Ca3CTe [Pm-3m, no. 221] (uniaxially strained by -2.25% along [001]) was studied in PBEsol, where its density ρ equals 3.594 g/cm^3, its average nearest-neighbor distance ⟨dNN⟩ equals 2.660 Å, its shortest Te–neighbor distance in the first coordination shell equals 3.474 Å, its maximum distance from Te to its first-shell neighbors equals 3.519 Å and its mean transverse normal strain equals 0.359 %. Within PBE+D3(BJ), tungsten trisulphide (WS3) [P-42_1m, no. 113] is found to have a density ρ of 3.870 g/cm^3, an average nearest-neighbor distance ⟨dNN⟩ of 2.175 Å, a unit-cell edge length a of 11.33 Å, a c-axis length of 3.744 Å and a d_min(W–any atom) of 2.130 Å.